{"compound": "InGa3NAs3", "space_group": "Pm", "system": "+2% (010) biaxial strain", "method": "SevenNet-0 (machine-learned potential)", "remark": "without LO-TO splitting", "top zone-centre optical mode [cm^-1]": 394}
{"compound": "Mg3Y2Sc", "space_group": "P4/mmm", "method": "PBEsol", "remark": "without LO-TO splitting", "top zone-centre optical mode [cm^-1]": 244}
{"compound": "Ba2AlTaO6", "space_group": "Fm-3m", "method": "r²SCAN+D3(BJ)-ATM", "remark": "without LO-TO splitting", "top zone-centre optical mode [cm^-1]": 789}
{"compound": "LiLuPtSn", "space_group": "F-43m", "method": "r²SCAN", "remark": "without LO-TO splitting", "top zone-centre optical mode [cm^-1]": 333}